At the HSE06 hybrid DFT level, Li4Ba2SrCaP4 [C2/m] shows a shortest bond length from Li to its first coordination sphere of 2.512 angstrom and a longest Li–neighbour distance in the first coordination sphere of 2.602 angstrom.